| compound | space group | system | method | remark | result |
|---|---|---|---|---|---|
| Cu5Zn2 | R-3m | (11-20) surface, 3.9 Å film | PBE | - | electronic DOS in a window of about ±0.2 eV centered on the Fermi energy 0.381 states/eV per atom |
| YCBr | No. 12 | atomically thin sheet, 2 monolayers | vdW-DF-cx | - | electronic DOS in a window of about ±0.2 eV centered on the Fermi energy 0.263 states/eV per atom |
| 1T-TaS2 | P-3m1 | sheet, 3 layers | r2SCAN | - | electronic DOS in a window of about ±0.2 eV centered on the Fermi energy 0.517 states/eV per atom |
| Li | - | (11-20) film, about 8 Å thick, with Sc for the outermost Li | PBEsol | - | electronic DOS in a window of about ±0.2 eV centered on the Fermi energy 1.988 states/eV per atom |
| PbSiGe2(11-20) surface | No. 160 | 10.6-Å-thick slab | PBE | - | electronic DOS in a window of about ±0.2 eV centered on the Fermi energy 0.335 states/eV per atom |
| IrCuAl2 | No. 123 | - | WC | - | electronic DOS in a window of about ±0.2 eV centered on the Fermi energy 0.267 states/eV per atom; Fermi-surface average of v_F 7.210 10⁵ m/s |
| alpha-cobalt(0001) surface | No. 194 | 4.0-Å-thick slab | PBEsol | - | electronic DOS in a window of about ±0.2 eV centered on the Fermi energy 0.768 states/eV per atom; spin polarization near the Fermi level -58.05 %; maximum atom-resolved spin moment 1.657 μ_B |
| WC-type molybdenum phosphide(11-20) surface | - | 6.4-Å-thick slab | PBEsol | - | electronic DOS in a window of about ±0.2 eV centered on the Fermi energy 0.733 states/eV per atom |
| EuCd2As2(0001) surface | No. 164 | 21.8-Å-thick slab | PBE | doubtful | electronic DOS in a window of about ±0.2 eV centered on the Fermi energy 0.334 states/eV per atom; spin polarization near the Fermi level 87.74 % |
| MgPb | P4/mmm | (110) surface, 10.4 Å film | LDA | - | electronic DOS in a window of about ±0.2 eV centered on the Fermi energy 0.473 states/eV per atom |
| cupric oxide(10-10) surface | No. 186 | 5.4-Å-thick slab | LDA | - | electronic DOS in a window of about ±0.2 eV centered on the Fermi energy 0.706 states/eV per atom |
| Pb3Si2C3 | No. 156 | atomically thin sheet, 2 monolayers | r2SCAN | - | electronic DOS in a window of about ±0.2 eV centered on the Fermi energy 0.184 states/eV per atom |